Q: What does r²SCAN give for Nb4Co4SiGe3 in P-43m?
A: The Debye temperature (elastic) is 505.1 K.

Task: estimate the HSE06 result for S substituting for N (site 3 of 7) in V2W6CN7 in P3m1 (4.76% S).
Answer: electronic DOS in a window of about ±0.4 eV centered on the Fermi energy 0.324 states/eV per atom

Q: What does PBEsol give for MgTl2SiTe2Se2 in C2?
A: The hole effective mass mh* harmonically averaged over directions is 0.366 m₀, the GH is 13.28 GPa, the isotropic Young's modulus in the Voigt–Reuss–Hill (VRH) scheme is 34.06 GPa, the maximum phonon frequency at Γ (simulation cell) is 389.5 cm-1, the ΔE_mix vs. I-42m MgTl2SiTe4 and I-42m MgTl2SiSe4 is 6.134 meV per atom and the Poisson's ratio (Hill) is 0.283.

Q: What does r²SCAN give for a neutral Ba-on-Sr antisite in Ba3Sr2Ca in Cmmm (24-atom cell)?
A: The electronic DOS in a window of about ±0.4 eV centered on the Fermi energy is 1.430 states/eV per atom.

Task: estimate the PBEsol result for Ga at the Co position (GaCo) in Co2CuAl2 in R-3m (1 in every 14 substituted) (remark: doubtful).
Answer: net spin magnetic moment per cell 9.584 Bohr magnetons

Q: What does PBEsol+DMFT give for a neutral Ca antisite on the Sb site (CaSb) (site 3 of 3) in Ca2TiPd3Sb4 in P-4m2 (cell size N_atoms = 30)?
A: The maximum long-time d-shell magnetic moment in the paramagnetic phase is 1.311 Bohr magnetons and the maximum short-time (τ = 0) d-shell moment is 2.004 Bohr magnetons.

Q: What does PBEsol give for the (001) surface of ScZrTe in P4/nmm (7.9 Å film)?
A: The E_vac − EF is 2.86 eV.

Q: What does r²SCAN give for a Sc2Rh4Pt2B(101) slab in I4/mmm (13.8 Å slab)?
A: The E_vac − EF is 4.83 eV.

Q: What does HSE06 give for a ZrCo2P2(11-20) slab in P-3m1 (7.3 Å slab)?
A: The electronic DOS in a window of about ±0.2 eV centered on the Fermi energy is 0.507 states/eV per atom.

Task: estimate the PET-OMat-S (machine-learned potential) result for a Ga3BN2P2(11-20) slab in P3m1 (6.7 Å slab).
Answer: surface formation energy 0.43 J/m^2

Q: What does r²SCAN give for Na at the In position (NaIn) in cadmium indium oxide in I4_1/amd (1 in every 8 substituted)?
A: The net spin magnetic moment per cell is 2 Bohr magnetons and the highest spin magnetic moment among all atomic sites is 0.364 Bohr magnetons.

Task: estimate the PBEsol result for Bi substituting for Sc (site 2 of 2) in Sc3Hf2ZrN6 in C2/m (1 in 12).
Answer: ΔE_sub 7.83 eV